DFT results

Within rev-vdW-DF2, one Na atom adsorbed on the Ta-terminated side of a clean θ-TaN(0001) slab is found to have a shortest distance to an Ta atom at the transition state of the lowest-barrier hop of 3.17 Å, an adatom z coordinate at the saddle point of the easiest hop, with the clean surface's topmost atom at z = 0 of 2.83 Å, a Bader charge in the transition state (TS) of the easiest hop of 0.77 e and an adatom local spin magnetic moment, magnitude, by Hirshfeld analysis at the saddle of the minimum-barrier hop of 0.00 μ_B.
Within r2SCAN+rVV10, Mn/Ta(110) (single adatom, 1.5% biaxial compression) is found to have a nearest-neighbor Ta distance at the lowest-energy site of 2.66 Å, a height above the topmost atom of the clean surface at the most stable adsorption site of 2.03 Å, a Bader charge q in the most favorable site of 0.01 e and an adatom local spin magnetic moment, magnitude, by Hirshfeld analysis at the energetically most favourable site of 4.20 μ_B.